Simulation summary

Q: What does PET-OMAD-S (machine-learned potential) give for a (11-20)-oriented L11 PtPd surface (R-3m) (thickness t = 6.9 Å)?
A: The γ_surf is 2.05 J/m^2.